Within SevenNet-l3i5 (machine-learned potential), Cr8Pt (I4/mmm) is found to have a softest optical mode frequency at q = 0 (negative if unstable) of 84.09 cm-1.